Ti3Mn3Sn2 (space group P-6m2) was studied in PBE (remark: doubtful), where its density of states within about 0.2 eV of the Fermi energy equals 1.196 states/eV per atom, its spin polarisation near the Fermi level equals -24.96 % and its largest single-site spin moment (m_max) equals 2.731 μB.
Within PBEsol, orthorhombic YScInN3 (space group No. 44) is found to have an atomic volume of 13 Å^3/atom.